Computed values

| Crystal | System | Functional | Remark | Log10 of the uptake rate on W(110) over that on SiOCH (150 °C) | Log10 of the uptake rate on W(110) over that on SiOCH (250 °C) | Log10 of the uptake rate on W(110) over that on SiOCH (350 °C) |
|---|---|---|---|---|---|---|
| bare W(110) versus methylated amorphous SiO2 (a model of SiOCH), with 2.8 Si-CH3 and 1.4 OH per nm² | initial uptake of tetrakis(dimethylamido)hafnium after the inhibitor 3-hexyne (100 Pa; a full layer wherever it stays), precursor at 10 Pa | transition-state theory on optB88-vdW//r²SCAN+rVV10 (no better than guessing on published processes) | r2SCAN+rVV10 missed its lab check on sticking probabilities; first steps on ideal surfaces, not a film's selectivity; one patch of a glass that a learned potential made; the slab may have a lower form; this approach missed its lab check on selectivity; uptake on SiOCH may be too high; uptake on W(110) is rough | -20.1 | -18.3 | -17.1 |